First-principles data

1. triclinic AgZn3GaS5 in P1, #1, neutral sulfur vacancy, sulfur-rich environment: r²SCAN E_form 2.86 eV
2. orthorhombic BiTaO4 in Pnna, #52, neutral oxygen vacancy, oxygen-rich environment: r²SCAN E_form 4.39 eV
3. orthorhombic BaCu2Te2 in Pnma, #62, neutral tellurium vacancy, tellurium-rich environment: r²SCAN+rVV10 E_form 2.53 eV
4. monoclinic Cu2Ta4O11 in C2/c, #15, neutral oxygen vacancy, oxygen-rich environment: r²SCAN E_form 4.85 eV
5. tetragonal Ta5Ge3 in I4/mcm, #140, neutral tantalum vacancy, tantalum-rich environment: r²SCAN E_form 2.10 eV
6. triclinic SiAs4Se8 in P-1, #2, neutral selenium vacancy, selenium-rich environment: r²SCAN+rVV10 E_form 0.33 eV
7. triclinic Ba3Nb2O2(PO4)4 in P-1, #2, neutral barium vacancy, barium-rich environment: r²SCAN E_form 11.68 eV
8. tetragonal Ba3In2O6 in I4/mmm, #139, neutral oxygen vacancy, oxygen-rich environment: r²SCAN E_form 3.78 eV
9. monoclinic LaSbS3 in P2_1/c, #14, neutral antimony vacancy, antimony-rich environment: r²SCAN+rVV10 E_form 1.88 eV
10. monoclinic La2NiMnO6 in P2_1/c, #14, neutral oxygen vacancy, oxygen-rich environment: r²SCAN+U E_form 4.18 eV
11. orthorhombic LaAgAl2 in Cmcm, #63, neutral lanthanum vacancy, lanthanum-rich environment: r²SCAN E_form 4.33 eV
12. tetragonal MgGa2Te4 in I-4, #82, neutral gallium vacancy, gallium-rich environment: r²SCAN+rVV10 E_form 2.55 eV